Simulation summary

Crystal, System, Functional, Calculated band gap [eV], observed
B1 SrO, "(110) slab, 7.2 Å thick layer", HSE06@PBE, 3.18, bulk SrO (Fm-3m): band gap = 5.7 eV